Zn4TeSe2S(110) slab (I-42m) by HSE06, as a correction to r2SCAN+rVV10 → ionisation energy by HSE06 at the most stable face 6.12 eV, electron affinity by HSE06 3.60 eV
Li2MgSiO4 (Pc), neutral Si vacancy, Si-rich by r²SCAN → formation energy 14.00 eV
LaVGe3 (P63/mmc), (0001) surface by RPA, on RPBE's structures → adsorption energy of CO in the RPA -1.48 eV
Nb3B2 (P4/mbm) by r2SCAN+rVV10 → net magnetic moment 0.00 μB per atom
GaHg2CuTe4 (I-42m) by r²SCAN → theoretical band gap 0.00 eV
Sn4GaCd8NbGe2P16 (I-4), spin-restricted by r2SCANh → formation energy -0.20 eV per atom
Hg2MgSe3 (Imm2), Cu at an interstitial site by r2SCAN+rVV10 (remark: may include the filling of a band) → binding energy of one added Cu atom -1.27 eV
IrNi2V (P4/mmm) by r²SCAN (remark: the magnetic order is undecided) → net magnetic moment 0.00 μB per atom